Computed values

1. monoclinic Y<sub>5</sub>Si<sub>2</sub> (yttrium silicide) (P2<sub>1</sub>/m, #11): r2SCAN (remark: the magnetic order is undecided) highest magnetic moment on any atom 0.32 Bohr magnetons, μ<sub>0M</sub> 0.22 T, absolute DOS spin polarization at E<sub>F</sub> 47 %, energy advantage of parallel spin alignment over the best alternative arrangement 1 meV per magnetic atom
2. TiV2O6 (I4/mmm): r2SCAN+U (remark: the magnetic order is undecided) highest magnetic moment on any atom 0.93 Bohr magnetons, μ<sub>0M</sub> 0.29 T, energy advantage of parallel spin alignment over the best alternative arrangement 1 meV per magnetic atom
3. NbCo3P2 (Pmmn): r2SCAN+rVV10 highest magnetic moment on any atom 1.38 Bohr magnetons, μ<sub>0M</sub> 0.26 T, absolute DOS spin polarization at E<sub>F</sub> 44 %, energy advantage of parallel spin alignment over the best alternative arrangement 5 meV per magnetic atom
4. hexagonal KCr<sub>2</sub>OsO<sub>6</sub> (potassium chromium osmium oxide) (P6<sub>3</sub>22, #182): r2SCAN+U (remark: the magnetic order is undecided) highest magnetic moment on any atom 2.43 Bohr magnetons, μ<sub>0M</sub> 0.00 T, energy advantage of parallel spin alignment over the best alternative arrangement -50 meV per magnetic atom